Computed values

formula  symmetry  system  theory  remark  result
Ca3Au2Ga7  C2/m  -  hybrid DFT (HSE06)  -  DOS near EF (about ±0.4 eV) 0.295 states/eV per atom
AlFe14Si  P4/mmm, no. 123  Ni replacing Fe (Ni_Fe) (site 3 of 5), 1-in-28 replacement  DFT-LDA  -  DOS near EF (about ±0.4 eV) 1.154 states/eV per atom; spin polarization near EF -0.87 %; net magnetic moment of the simulation cell (spin only) 56.29 μ_B; maximum atom-resolved spin moment 2.353 μ_B
CaSi3Zn4  P4/mmm, no. 123  -  DFT (r2SCAN)  -  DOS near EF (about ±0.4 eV) 0.173 states/eV per atom
Ca4Mg  Cc, no. 9  neutral Mg-site vacancy (V_Mg), calculated in a cell of 30 atoms  r2SCAN+D3(BJ)  -  DOS near EF (about ±0.4 eV) 1.077 states/eV per atom
Al3CoRu2  P-3m1, no. 164  Ni replacing Ru (Ni_Ru), 1-in-12 replacement  vdW-DF2  -  DOS near EF (about ±0.4 eV) 0.620 states/eV per atom
Ba2PPd6Sn  R-3m, no. 166  neutral Ba-site vacancy (V_Ba), calculated in a cell of 30 atoms  DFT (PBEsol)  doubtful: the average over energy may be far from the value at the Fermi level itself, and can even change the other way  DOS near EF (about ±0.4 eV) 0.401 states/eV per atom
CuIrMg3Y3Zn  P3, no. 143  neutral antisite Ir on the Mg sublattice (Ir_Mg), calculated in a cell of 27 atoms  r2SCAN+SOC  -  DOS near EF (about ±0.4 eV) 0.690 states/eV per atom
Hf4Zr3C7  Cm  Si substituting for C (site 4 of 7), 1 in 21  r2SCAN+D3(BJ)  -  DOS near EF (about ±0.4 eV) 0.151 states/eV per atom